First-principles data

transition-state theory on RPBE with PBEsol's prefactor run on a single Rh adatom on Rh(111) with Ru in a quarter of its top layer (remark: not checked against measurements; the added element's arrangement is assumed) finished: adatom hop rate per path along the easy diffusion direction at 25 °C = 68000 s⁻¹, adatom hop rate per path along the easy diffusion direction at 100 °C = 2.3e+06 s⁻¹, adatom hop rate per path along the easy diffusion direction at 250 °C = 1.2e+08 s⁻¹, adatom hop rate per path along the easy diffusion direction at 400 °C = 1.1e+09 s⁻¹
transition-state theory on RPBE with r2SCAN+rVV10's prefactor run on single adatom of Mo on Ta(110) with one quarter of its top-layer sites taken by Mg (remark: not checked against measurements; the adatom is metastable, as it's lower once it enters or rearranges the surface; the added element's arrangement is assumed) finished: adatom hop rate per path along the easy diffusion direction at 25 °C = 1e-15 s⁻¹, adatom hop rate per path along the easy diffusion direction at 100 °C = 4.1e-10 s⁻¹, adatom hop rate per path along the easy diffusion direction at 250 °C = 0.0010 s⁻¹, adatom hop rate per path along the easy diffusion direction at 400 °C = 3.6 s⁻¹
transition-state theory on PBEsol with r2SCAN+rVV10's prefactor run on a single Ir adatom on Cu(100) under 3% of biaxial compression (remark: not checked against measurements) finished: adatom hop rate per path along the easy diffusion direction at 25 °C = 2.6e-06 s⁻¹, adatom hop rate per path along the easy diffusion direction at 100 °C = 0.011 s⁻¹, adatom hop rate per path along the easy diffusion direction at 250 °C = 150 s⁻¹, adatom hop rate per path along the easy diffusion direction at 400 °C = 30000 s⁻¹
transition-state theory on r2SCAN+rVV10 run on single Ag adatom on the Mo(110) surface (remark: this method missed its lab check on barriers) finished: adatom hop rate per path along the easy diffusion direction at 25 °C = 4.8e+08 s⁻¹, adatom hop rate per path along the easy diffusion direction at 100 °C = 2e+09 s⁻¹, adatom hop rate per path along the easy diffusion direction at 250 °C = 1.1e+10 s⁻¹, adatom hop rate per path along the easy diffusion direction at 400 °C = 2.6e+10 s⁻¹
transition-state theory on HSE06//r2SCAN+rVV10 with r2SCAN+rVV10's prefactor run on single W adatom on 1L-WS2 (remark: the same calculation in r2SCAN+rVV10 missed its lab check on barriers; the adatom is metastable, as it's lower once it enters or rearranges the surface) finished: adatom hop rate per path along the easy diffusion direction at 25 °C = 3.7e+08 s⁻¹, adatom hop rate per path along the easy diffusion direction at 100 °C = 2.5e+09 s⁻¹, adatom hop rate per path along the easy diffusion direction at 250 °C = 2.3e+10 s⁻¹, adatom hop rate per path along the easy diffusion direction at 400 °C = 7.7e+10 s⁻¹
transition-state theory on PBEsol with r2SCAN+rVV10's prefactor run on isolated Cu_ad on Ru(0001) with a 1/4 ML S adlayer (remark: not checked against measurements; the added element's arrangement is assumed) finished: adatom hop rate per path along the easy diffusion direction at 25 °C = 2.3e+08 s⁻¹, adatom hop rate per path along the easy diffusion direction at 100 °C = 1.3e+09 s⁻¹, adatom hop rate per path along the easy diffusion direction at 250 °C = 9.3e+09 s⁻¹, adatom hop rate per path along the easy diffusion direction at 400 °C = 2.8e+10 s⁻¹
transition-state theory on RPBE with r2SCAN+rVV10's prefactor run on a single Ti adatom on Ir(111) (remark: the same calculation in r2SCAN+rVV10 missed its lab check on barriers) finished: adatom hop rate per path along the easy diffusion direction at 25 °C = 720000 s⁻¹, adatom hop rate per path along the easy diffusion direction at 100 °C = 1.6e+07 s⁻¹, adatom hop rate per path along the easy diffusion direction at 250 °C = 5.5e+08 s⁻¹, adatom hop rate per path along the easy diffusion direction at 400 °C = 3.9e+09 s⁻¹
transition-state theory on r2SCAN+rVV10 with rev-vdW-DF2's prefactor run on a single Zn adatom on bare θ-TaN(0001), ending in Ta (remark: this method missed its lab check on barriers; the slab's magnetism may be an artefact) finished: adatom hop rate per path along the easy diffusion direction at 25 °C = 1.1e+08 s⁻¹, adatom hop rate per path along the easy diffusion direction at 100 °C = 8.2e+08 s⁻¹, adatom hop rate per path along the easy diffusion direction at 250 °C = 8.3e+09 s⁻¹, adatom hop rate per path along the easy diffusion direction at 400 °C = 3e+10 s⁻¹
transition-state theory on r2SCAN+rVV10 with RPBE's prefactor run on single Mo adatom on the Co(0001) surface (remark: this method missed its lab check on barriers; functionals disagree on its spin) finished: adatom hop rate per path along the easy diffusion direction at 25 °C = 3.9e+08 s⁻¹, adatom hop rate per path along the easy diffusion direction at 100 °C = 2.4e+09 s⁻¹, adatom hop rate per path along the easy diffusion direction at 250 °C = 1.9e+10 s⁻¹, adatom hop rate per path along the easy diffusion direction at 400 °C = 5.8e+10 s⁻¹
transition-state theory on rev-vdW-DF2 run on isolated O adatom on the clean (001) surface of tetragonal β-Mo2N-type W2N (remark: the same calculation in r2SCAN+rVV10 missed its lab check on barriers; the surface is metastable, as it has a lower form) finished: adatom hop rate per path along the easy diffusion direction at 25 °C = 19000 s⁻¹, adatom hop rate per path along the easy diffusion direction at 100 °C = 890000 s⁻¹, adatom hop rate per path along the easy diffusion direction at 250 °C = 7.4e+07 s⁻¹, adatom hop rate per path along the easy diffusion direction at 400 °C = 8.7e+08 s⁻¹
transition-state theory on r2SCAN+rVV10 run on a single C adatom on Ag(111) (remark: this method missed its lab check on barriers; only a scale, as the barrier is under 3 kT) finished: adatom hop rate per path along the easy diffusion direction at 400 °C = 5.6e+11 s⁻¹
transition-state theory on PBEsol with r2SCAN+rVV10's prefactor run on isolated Cu adatom on the bare InAs(110) surface (remark: the same calculation in r2SCAN+rVV10 missed its lab check on barriers; the adatom is metastable, as it's lower once it enters or rearranges the surface; the prefactor is assumed, and may be tenfold off) finished: adatom hop rate per path along the easy diffusion direction at 25 °C = 6e+07 s⁻¹, adatom hop rate per path along the easy diffusion direction at 100 °C = 4.8e+08 s⁻¹, adatom hop rate per path along the easy diffusion direction at 250 °C = 5e+09 s⁻¹, adatom hop rate per path along the easy diffusion direction at 400 °C = 1.9e+10 s⁻¹